DFT results

Formula	Space group	System	Functional	Remark	Result
a-SiO2 surface at a coverage of 4.1 OH/nm²	-	band of the antisymmetric Si-O stretch of O bonded to Mo and Si (one mode per cell) at the reacting site after the step O-H* + (O)2MoCl3* → (O)3MoCl2* + HCl (earlier: MoCl5 binds at O-H and loses Cl as HCl, then the grafted group loses Cl as HCl to another O-H), 1.5 nm² cell	r²SCAN+rVV10	such values missed their lab check in r2SCAN+rVV10; one small patch, and a learned potential made the glass; the product may have lower forms	harmonic wavenumber 815 cm-1; harmonic wavenumber with D in place of H 829 cm-1
hydroxylated (0001) surface of α-Al2O3 at a bridging OH coverage of 15.3 nm⁻²	-	band of the bend of OH bonded to two Al and Ti (the 2nd highest in wavenumber of 4 such; one mode per cell) at the reacting site after the step O-SiMe3* + TiCl4 → O-TiCl3* + SiMe3Cl (earlier: SiMe3(NMe2) binds at O-H and loses NMe2 as HNMe2), 1.4 nm² cell	PBEsol	such values missed their lab check in r2SCAN+rVV10; the product may have lower forms	harmonic wavenumber 1077 cm-1
a-HfO2 surface at a coverage of 6.7 OH/nm²	-	band of the bend of OH bonded to two Hf (the 3rd highest in wavenumber of 5 such; one mode per cell) at the reacting site before the step O-HfCl3* + H2O → O-HfCl2(OH)* + HCl (earlier: HfCl4 binds at O-H and loses Cl as HCl), 1.2 nm² cell	r²SCAN+rVV10	such values missed their lab check in r2SCAN+rVV10; one small patch, and a learned potential made the glass	harmonic wavenumber 881 cm-1; harmonic wavenumber with D in place of H 676 cm-1
zinc-blende CdTe	F-43m	F on Te's site next to a vacancy of Cd, charge +1, Cs symmetry, local vibrational mode: the 2nd highest of 2 found about its light atoms	RPBE at r²SCAN's lattice	the structure may be metastable in r2SCAN	harmonic wavenumber (64-site cell, one k-point) 208 cm-1
bare Ir(111) surface	-	band of the symmetric C-H stretch of CH3 bonded to Pt (2 modes per cell) at the reacting site after the step Pt(MeCp)Me3 → Pt(MeCp)Me2* + Me*, 1.0 nm² cell	r²SCAN+rVV10	such values missed their lab check in r2SCAN+rVV10; other bonds also changed, which the equation doesn't show; the product may have lower forms	harmonic wavenumber (intensity-weighted mean) 2995 cm-1; anharmonic wavenumber (Morse estimate) 2863 cm-1; harmonic wavenumber with D in place of H 2140 cm-1
bare β-Si3N4(0001)	-	band of the rock of CH3 bonded to N (mixed with the rock of CH3 bonded to C; the 3rd highest in wavenumber of 3 such; 2 modes per cell) at the reacting site after the step Hf(NEtMe)4 → Hf(NEtMe)3* + NEtMe*, 1.5 nm² cell	r²SCAN+rVV10	such values missed their lab check in r2SCAN+rVV10; the product may have lower forms	harmonic wavenumber (intensity-weighted mean) 1069 cm-1
a-InGaZnO4 surface at a coverage of 6.9 OH/nm²	-	band of the Al-O stretch of O bonded to Al, Ga and In (mixed with the In-O stretch of O bonded to Al, Ga and In; one mode per cell) at the reacting site before the step O-AlMe(OiPr)* + H2O → O-Al(OH)(OiPr)* + CH4 (earlier: AlMe2(OiPr) monomer binds at O-H and loses Me as CH4), 1.2 nm² cell	PBEsol	such values missed their lab check in r2SCAN+rVV10; one small patch, and a learned potential made the glass	harmonic wavenumber 716 cm-1
hexagonal La2O3	P-3m1	N on O's site next to a vacancy of La, charge +2, at a 4-fold site of O, C1 symmetry, local vibrational mode: the 2nd highest of 3, mainly a stretch of O-N	HSE06 at r²SCAN's lattice	its lab check passed, but had no case like this	harmonic wavenumber 1303 cm-1